Computed values

PBEsol0 gives Sr3V2AsO7 in Cm (middle pair) (remark: doubtful: it includes the strain energy of another functional's geometry) a defect–defect interaction energy (negative if attractive) of -0.982 eV.